We ran HSE06 hybrid DFT on GePbSnTe3 (Cm) and found that its theoretical band-gap energy is 0.80 eV. We ran DFT (PBEsol) on Al2Ba4O7 (P63/mmc) and found that its theoretical band-gap energy is 2.18 eV. When Ag3Au3Nb2Te8 (R3m) is calculated with HSE06 hybrid DFT, the theoretical band-gap energy is 1.58 eV. When CdSb2 (Pna21) is calculated with HSE06 hybrid DFT, the theoretical band-gap energy is 1.23 eV. When SSi (Cmc21) is calculated with HSE06 hybrid DFT, the theoretical band-gap energy is 0.83 eV. We ran HSE06 hybrid DFT on ordered Mg0.5Zn0.5O (I41/amd) and found that its theoretical band-gap energy is 3.76 eV. Experimentally, Mg0.5Zn0.5O (alloy) has a band gap of 4.5 eV (film). When B4CrNd (Pbam) is calculated with HSE06 hybrid DFT (remark: 4f levels left out), the theoretical band-gap energy is 0.00 eV. When CeCmO4 (I41/amd) is calculated with HSE06 hybrid DFT, the theoretical band-gap energy is 1.37 eV. When H4Na2Pt (I4/mmm) is calculated with GW (G₀W₀@r2SCAN), the theoretical band-gap energy is 4.46 eV. We ran r2SCAN meta-GGA on Fe5Co5Al6Si4 (I-4) and found that its theoretical band-gap energy is 0.00 eV. We ran HSE06 hybrid DFT on BiF6NO (P-1) and found that its theoretical band-gap energy is 4.94 eV. We ran HSE06 hybrid DFT on Tl2AlGe3SiBO12 (I-4) and found that its theoretical band-gap energy is 5.60 eV. We ran r2SCAN meta-GGA on Al3C5Zr3 (P63/mmc) and found that its theoretical band-gap energy is 0.00 eV. In the lab, it shows a band gap of 0 eV (metallic, no gap). We ran r2SCAN meta-GGA on ordered Rb1.5K0.5BaCu (P3) and found that its theoretical band-gap energy is 0.00 eV. We ran r2SCAN meta-GGA on Pa3SnN4 (P4/mmm) and found that its theoretical band-gap energy is 0.00 eV. We ran DD-RSH-CAM on Al6Mg5O14 (P-1) and found that its theoretical band-gap energy is 7.65 eV.